Simulation summary

CdAgAsO4(010) slab [Fdd2, #43] by r²SCAN -> H2O adsorption energy at a metal or metalloid cation site -0.54 eV, NH3 adsorption energy at a metal or metalloid cation site -0.89 eV, adsorption energy difference (H2O minus NH3) at a metal or metalloid cation site 0.35 eV
RbTl3O5 [Pnma], (101) surface, on: cation by r²SCAN -> H2O adsorption energy at a metal or metalloid cation site -1.02 eV, NH3 adsorption energy at a metal or metalloid cation site -0.68 eV
VTi4O8(10-1) slab [P1, #1] by r²SCAN+U (remark: with the H2O split) -> H2O adsorption energy at a metal or metalloid cation site -2.21 eV, adsorption energy difference (CO minus H2O) at a metal or metalloid cation site 0.92 eV
WMn3O6(01-12) slab [R-3, #148], on: cation by r²SCAN+U (remark: with the H2O split) -> H2O adsorption energy at a metal or metalloid cation site -1.75 eV, adsorption energy difference (H2O minus NH3) at a metal or metalloid cation site -0.48 eV
VMnO4(001) slab [Imma, #74] by r²SCAN+U -> H2O adsorption energy at a metal or metalloid cation site -0.74 eV, CO adsorption energy at a metal or metalloid cation site -0.28 eV, adsorption energy difference (CO minus H2O) at a metal or metalloid cation site 0.46 eV
Zn2CdO3(010) slab [Cc, #9] by r²SCAN -> H2O adsorption energy at a metal or metalloid cation site -1.30 eV, NH3 adsorption energy at a metal or metalloid cation site -1.30 eV, adsorption energy difference (H2O minus NH3) at a metal or metalloid cation site 0.00 eV
MgTi3O6 [R-3], (2-1-16) surface by r²SCAN+U -> H2O adsorption energy at a metal or metalloid cation site -1.45 eV, CO adsorption energy at a metal or metalloid cation site -0.86 eV, adsorption energy difference (CO minus H2O) at a metal or metalloid cation site 0.59 eV
Fe2GeO5(001) slab [P-1, #2] by r²SCAN -> H2O adsorption energy at a metal or metalloid cation site -1.05 eV, NH3 adsorption energy at a metal or metalloid cation site -1.22 eV, adsorption energy difference (H2O minus NH3) at a metal or metalloid cation site 0.16 eV